Computed values

transition-state theory on optB88-vdW//r2SCAN+rVV10 predicts that HfCl4 adsorbed on a full inhibitor layer of benzenethiol (bound by PhSH → C6H5* + S* + ½ H2; 2.0 per nm²), less one molecule per cell, on bare tungsten(110) (1.48 nm² cell, gas at 10 Pa) (remark: not checked against measurements; with estimated vibrations) has a log10 of the equilibrium fractional coverage by the intact molecule, ignoring reactions (250 °C) of 0.0. transition-state theory on optB88-vdW//r2SCAN+rVV10 predicts that Mo(CO)6 adsorbed on a full inhibitor layer of pyrrole (bound by pyrrole → C4H4N* + ½ H2; 4.6 per nm²), less one molecule per cell, on bare molybdenum(110) (1.54 nm² cell, gas at 10 Pa) (remark: not checked against measurements; with estimated vibrations) has a log10 of the equilibrium fractional coverage by the intact molecule, ignoring reactions (250 °C) of -9.9.